DFT results

Calculations on Al₃NiMo₁₂ (space group Pmmm) with r²SCAN yield a mean net atomic charge of Mo from Bader analysis of -0.23 e, a mean net atomic charge of Ni from Bader analysis of -0.59 e and a mean net atomic charge of Al from Bader analysis of 1.13 e.
With r²SCAN, we obtain for InPdHf (space group P6̄2c) a mean imaginary part of the interband dielectric function from 800 to 2500 nm of 29.